YVRh2Sb2 in Pmn21; r²SCAN shifted to the HSE06 gap; calculated energy difference ΔE (absorption onset minus band gap): 0.51 eV; energy at which direct absorption first reaches 10 per micrometre: 1.72 eV; absorption coefficient at 589 nm from direct transitions: 41 per μm; limiting efficiency of a 0.5-micrometre-thick solar cell based on the direct absorption spectrum: 19.5 %
CoSO4 in P3121; r²SCAN+U shifted to the HSE06 gap; ordinary index no at 589 nm (E ⊥ c): 1.64; refractive index nc at 589 nm: 1.66
natisite-type Li2VSiO5; r²SCAN+U shifted to the HSE06 gap; ordinary index no at 589 nm (E ⊥ c): 1.77; refractive index nc at 589 nm: 1.90
SrLaAlS4 in P21/m; r2SCAN; average Bader volume of Sr: 19.5 Å^3; average Bader volume of La: 21.1 Å^3; average Bader volume of Al: 4.8 Å^3; average Bader volume of S: 32.0 Å^3
RbKP3 in Fmmm; r²SCAN+rVV10; CBM effective mass: 0.70 m_e
C7H5KO5S in P-1; r²SCAN+rVV10; band-gap shift per unit pressure: -66.3 meV/GPa; calculated volume deformation potential of the band gap aV: 1.00 eV; calculated logarithmic volume derivative of the minimum direct bandgap: 0.14 eV; bulk modulus: 15.1 GPa
Mg3RhCu2 in P-3m1; r2SCAN (remark: metallic, and in good metals electrons carry most of the heat); κe (Wiedemann–Franz, 300 K): 100 W m⁻¹ K⁻¹; ratio of bulk to shear moduli (K/G): 2.57; longitudinal speed of sound: 4.99 km/s; transverse sound velocity: 2.53 km/s; mean sound velocity vm: 2.83 km/s; θD: 342 K; κ_min: 0.92 W m⁻¹ K⁻¹
TlBa2NpF8 in I-4m2; r2SCAN; energy above the ground-state hull: 28 meV/atom; E_coh: 5.25 eV/atom; D_calc: 6.35 g/cm³; formation enthalpy with spin-orbit coupling: -3.745 eV/atom
ScCu2Si2 in I4/mmm; r2SCAN; K0: 131 GPa
La4In in P21/c; r2SCAN; volume per atom: 33.6 A^3/atom
LaNi4In6 in I-42m; r2SCAN; average Bader volume of La: 22.7 Å^3; average Bader volume of Ni: 15.1 Å^3; average Bader volume of In: 22.1 Å^3
Ba4PaRu3O12 in Cm; HSE06; size of the largest magnetic moment inside any ruthenium atomic sphere: 0.97 Bohr magnetons
Ca2CuO2F2 in I4/mmm; r2SCAN; K0: 116 GPa
Sc2ZrZn6 in P6/mmm; r2SCAN; magnitude of the Zr quadrupole coupling constant: 38.0 MHz; frequency of the uppermost Zr NQR line: 11.4 MHz; EFG Vzz (Zn): 6.66 ×10²¹ V/m²; EFG asymmetry parameter η at the Zn site: 0.36; magnitude of the Zn quadrupole coupling constant: 19.6 MHz; frequency of the uppermost Zn NQR line: 5.75 MHz
Cs2Ca2Be3F12 in P213; HSE06; calculated band gap Eg: 9.43 eV
Na3SF in Pnma; r2SCAN; calculated minimum vertical gap between the valence and conduction bands: 3.28 eV
In2Ga7Sn in Cmmm; r2SCAN; volume per atom: 22.0 A^3/atom
NdY2In3Se6 in C2/m; r²SCAN+rVV10 (remark: 4f levels left out); energy above the ground-state hull: 59 meV/atom; D_calc: 5.51 g/cm³
RbBeI3 in C2/m; r²SCAN+rVV10; nearest-neighbour Be–I distance: 2.38 Å; nearest-neighbour Rb–I distance: 3.73 Å
LaAgSbF in P4/nmm; r2SCAN; nearest-neighbour La–F distance: 2.63 Å; nearest-neighbour Ag–Sb distance: 2.86 Å
Ba2SrNbO6 in C2/m; r2SCAN; Drude plasma energy ħΩ_p: 0.93 eV; RMS Fermi velocity: 0.92 ×10⁵ m/s; resistivity–mean free path product (ρλ): 57.3 ×10⁻¹⁶ Ω m²; minimum unscreened plasma frequency: 0.86 eV; plasma frequency along the direction where it is highest: 1.03 eV; best-axis ρλ: 48.9 ×10⁻¹⁶ Ω m²
Dy3(SeO3)4F in P63mc; r²SCAN shifted to the HSE06 gap (remark: 4f levels left out); energy at which direct absorption first reaches 1 per micrometre: 5.80 eV; calculated energy difference ΔE (absorption onset minus band gap): 0.32 eV; energy at which direct absorption first reaches 10 per micrometre: 6.00 eV; absorption coefficient at 589 nm from direct transitions: 0.00 per μm; limiting efficiency of a 0.5-micrometre-thick solar cell based on the direct absorption spectrum: 0.0 %
Ni2VGa in Fm-3m; r2SCAN; elastic stiffness C11: 217 GPa; elastic stiffness C12: 201 GPa; elastic stiffness C44: 122 GPa
Pt4AgZn8 in Pmm2; r2SCAN; volume per atom: 14.9 A^3/atom